Computed values

Calculations on ZrTi2MoN4 in R3m (+1.12% shear strain between [0001] and [1-100]) with PBE yield a density of states within about 0.2 eV of the Fermi energy of 0.465 states/eV per atom, a total energy per atom referenced to zero strain of 0.770 meV atom⁻¹ and a shear stress component of 2.132 GPa. With PBE, we obtain for ZrNiGe2 in Pmn21 (+2% biaxial strain in the (010) plane) a density of states within about 0.2 eV of the Fermi energy of 0.411 states/eV per atom. With PBEsol, we obtain for Co2P in Fm-3m a density of states within about 0.2 eV of the Fermi energy of 0.536 states/eV per atom, a mean Fermi speed of 4.888 10⁵ m/s, an arithmetic mean of the Voigt and Reuss shear moduli of 117.4 GPa, a Hill-averaged Young's modulus of 304.2 GPa, an elastic tensor component C11 of 464.9 GPa and an elastic tensor component C12 of 139.3 GPa. With PBE, we obtain for Ni4AlAs3 in P-6m2 a density of states within about 0.2 eV of the Fermi energy of 0.547 states/eV per atom. Calculations on ordered Na0.5Li0.5O2 in P2/m with PBE+D3(BJ) (remark: doubtful: the average over energy may be far from the value at the Fermi level itself, and can even change the other way) yield a density of states within about 0.2 eV of the Fermi energy of 0.915 states/eV per atom. With optB88-vdW, we obtain for rock-salt LaAs (+1.5% uniaxial strain along [110], other dimensions held) (remark: doubtful) a density of states within about 0.2 eV of the Fermi energy of 0.100 states/eV per atom. Calculations on beta-Nb2N in P-31m with vdW-DF-C09 yield a density of states within about 0.2 eV of the Fermi energy of 0.385 states/eV per atom. Calculations on Mg2PdZn in P4/mmm (-2% uniaxial strain along [110]) with r2SCAN yield a density of states within about 0.2 eV of the Fermi energy of 0.291 states/eV per atom. Calculations on Al2Cu in I4/mmm (-2% uniaxial strain along [100]) with PBE yield a density of states within about 0.2 eV of the Fermi energy of 0.362 states/eV per atom and a uniaxial stress (tension positive) of -2.981 GPa. Calculations on CoNi3Si4 in R3 (+2% uniaxial strain along [0001]) with rev-vdW-DF2 yield a density of states within about 0.2 eV of the Fermi energy of 0.294 states/eV per atom. Calculations on Ti3W4 in Fmmm (+0.8% uniaxial strain along [001]) with PBEsol yield a density of states within about 0.2 eV of the Fermi energy of 1.212 states/eV per atom. With LDA, we obtain for RhCuAl2 in P4/mmm a density of states within about 0.2 eV of the Fermi energy of 0.306 states/eV per atom and a mean Fermi speed of 7.234 10⁵ m/s.